DFT results

[transition-state theory on r²SCAN+rVV10] noncrystalline SiO2 surface with 4.1 OH per 100 Å², etch step (*O)2SiF2 + SF4(g) → (*O)SiF3 + *OSF3 (SF4 breaking the Si-O back bond; once the site has reacted with 1 HF), at the Si that starts bonded to F at 1.57, F at 1.58, O at 1.59 and O at 1.61 Å, whose 1.61 Å bond breaks, 1.45 nm² cell (remark: this method missed its lab check on barriers; a higher saddle may lie on the way; a lower path may exist; one patch of a glass that a learned potential made; one site of one small amorphous model; the surface is metastable, as it has a lower form): log10 of the reaction rate per free site in s⁻¹ from the gas phase at 1 Torr and 25 °C = -0.9, log10 of the reaction rate per free site in s⁻¹ from the gas phase at 1 Torr and 250 °C = -0.3, log10 of the reaction rate per free site in s⁻¹ from the gas phase at 1 Torr and 600 °C = 0.1, base-10 logarithm of the first-order rate constant in s⁻¹ for reaction of the adsorbed reactant at 25 °C = 0.7, base-10 logarithm of the first-order rate constant in s⁻¹ for reaction of the adsorbed reactant at 250 °C = 5.2, base-10 logarithm of the first-order rate constant in s⁻¹ for reaction of the adsorbed reactant at 600 °C = 7.6